Calculated properties

compound, symmetry, system, theory, remark, result, experiment
FeB-type titanium monosilicide, "Pnma, No. 62", "(010)-oriented surface, 7.2 Å thick", DFT (PBEsol), -, N(E) within ~0.2 eV of EF 0.691 states/eV per atom, -
Ge1 Si1 W1, "Cmmm, No. 65", -, DFT (r2SCAN), -, N(E) within ~0.2 eV of EF 0.132 states/eV per atom, -
hexagonal close-packed nickel, -, -, revPBE, -, N(E) within ~0.2 eV of EF 2.037 states/eV per atom; mean carrier speed at the Fermi energy 2.104 10⁵ m/s; spin polarisation in the vicinity of the Fermi level -84.10 %; largest local spin magnetic moment μ_spin 0.690 Bohr magnetons, "Ni (fcc, Fm-3m): ordered moment = 0.6 μB (for Ni, 0 K, neutron diffraction)"
Ca1 Co2 Ge2, "I4/mmm, No. 139", "(101)-oriented surface, 11.1 Å thick", DFT (PBE), -, N(E) within ~0.2 eV of EF 0.702 states/eV per atom, -
Si6 Ta2 W1, -, "(001) slab, ~13 Å thick ({0001} of the parent hexagonal lattice), outermost Ta replaced by Nb", revPBE, -, N(E) within ~0.2 eV of EF 0.533 states/eV per atom, -
B2 NiMn, "Pm-3m, No. 221", "(110)-oriented surface, 8.1 Å thick", DFT (PBEsol), -, N(E) within ~0.2 eV of EF 0.622 states/eV per atom; spin polarisation in the vicinity of the Fermi level -22.38 %; largest local spin magnetic moment μ_spin 3.511 Bohr magnetons, -
white tin (tin), -, "(001)-oriented surface, 6.3 Å thick", DFT (LDA), doubtful, N(E) within ~0.2 eV of EF 0.566 states/eV per atom, -
tetragonal tungsten disilicide, "I4/mmm, No. 139", "(001)-oriented surface, 15.7 Å thick", DFT (r2SCAN), -, N(E) within ~0.2 eV of EF 0.255 states/eV per atom, -
ordered CuIn0.5Al1.5, "Fmm2, No. 42", "(110)-oriented surface, 6.5 Å thick", PBEsol+D3(BJ), doubtful, N(E) within ~0.2 eV of EF 0.296 states/eV per atom, -
Hf2ZrCN2, I4/mmm, "(001) surface, 20.8 Å film", DFT (PBEsol), -, N(E) within ~0.2 eV of EF 0.243 states/eV per atom, -
WMoSi4, -, "(010) film, about 8 Å thick ({001} on the underlying tetragonal axes), with Ge for the outermost Si", DFT (PBEsol), doubtful, N(E) within ~0.2 eV of EF 0.588 states/eV per atom, -
LaSb2 (lanthanum diantimonide), "Cmce, No. 64", "(110)-oriented surface, 6.6 Å thick", WC, -, N(E) within ~0.2 eV of EF 0.396 states/eV per atom, -
ordered W0.5Mo0.5N, "P3m1, No. 156", -, DFT (r2SCAN), -, N(E) within ~0.2 eV of EF 0.628 states/eV per atom; mean carrier speed at the Fermi energy 3.818 10⁵ m/s, -
Au1 Pd1, "R-3m, No. 166", "(11-20)-oriented surface, 9.8 Å thick", rSCAN, doubtful, N(E) within ~0.2 eV of EF 0.688 states/eV per atom, -
ordered W0.5Mo0.5Sb, "P-6m2, No. 187", -, DFT (PBE), -, N(E) within ~0.2 eV of EF 0.515 states/eV per atom; mean carrier speed at the Fermi energy 4.985 10⁵ m/s; G_VRH 72.87 GPa; VRH-averaged elastic modulus E 187.5 GPa; elastic constant C11 190.8 GPa; elastic constant C12 86.53 GPa, -
Ni1 Pt1 Se2, "R3m, No. 160", "isolated sheet, 2L", PBE+D3(BJ), -, N(E) within ~0.2 eV of EF 0.576 states/eV per atom, -
Co1 Fe1 Mn1 Ni1, "Pmm2, No. 25", -, r²SCAN+rVV10, -, N(E) within ~0.2 eV of EF 0.730 states/eV per atom; mean carrier speed at the Fermi energy 3.329 10⁵ m/s; spin polarisation in the vicinity of the Fermi level -49.15 %; largest local spin magnetic moment μ_spin 3.254 Bohr magnetons, -
ordered TiSi0.5Ge0.5, "C2/m, No. 12", "(010)-oriented surface, 9.1 Å thick", WC, -, N(E) within ~0.2 eV of EF 0.902 states/eV per atom, -
Al2 Ge1 Lu2 Si1, "Imm2, No. 44", "(100)-oriented surface, 5.9 Å thick", DFT (PBEsol), doubtful: the cell's symmetry or starting geometry may have kept it from a lower structure, N(E) within ~0.2 eV of EF 0.689 states/eV per atom, -
CdI2-type platinum diselenide, -, "isolated sheet, 3L", DFT (PBE), doubtful, N(E) within ~0.2 eV of EF 0.160 states/eV per atom, -
Li1 Zn1, -, "(111) slab, ~14 Å thick", DFT (r2SCAN), -, N(E) within ~0.2 eV of EF 0.318 states/eV per atom, -
Al1 I2 Pd4 Ru1, "I4/mmm, No. 139", -, rev-vdW-DF2, -, N(E) within ~0.2 eV of EF 0.777 states/eV per atom, -
RuNi, R-3m, "(10-10) surface, 6.1 Å film", PW91, -, N(E) within ~0.2 eV of EF 1.839 states/eV per atom, -
ordered Hf0.5Zr0.5, "P-6m2, No. 187", "(11-20)-oriented surface, 6.3 Å thick", AM05, doubtful, N(E) within ~0.2 eV of EF 1.065 states/eV per atom, -